Simulation summary

r2SCAN run on Mg3In [P6_3/mmc] finished: net magnetization = 0.0 μB/atom
r²SCAN+rVV10 run on CsGa2 [P21/m] finished: net magnetization = 0.0 μB/atom
r2SCAN run on La2RhGe3 [P6/mmm] finished: net magnetization = 0.0 μB/atom
r²SCAN+rVV10 run on Pb3TiO5 [P21] finished: net magnetization = 0.0 μB/atom
r2SCAN run on CuAlSeS [I2_12_12_1] finished: net magnetization = 0.0 μB/atom
r2SCAN run on cobalt monophosphide (CoP) [Pnma] finished: net magnetization = 0.1 μB/atom
r2SCAN run on TiPd3Pt4 [I4/mmm] finished: net magnetization = 0.0 μB/atom
r²SCAN+rVV10 run on Mg3Al2Se6 [R3] finished: net magnetization = 0.0 μB/atom
r2SCAN run on barium diazenide (BaN2) [C2/c] finished: net magnetization = 0.0 μB/atom
r2SCAN run on Sc6FeAs2 [P-62m] finished: net magnetization = 0.1 μB/atom
r2SCAN run on Gd3RuO7 [Cmcm] finished: net magnetization = 0.0 μB/atom
r2SCAN run on SrCuF4 [I4/mcm] finished: net magnetization = 0.0 μB/atom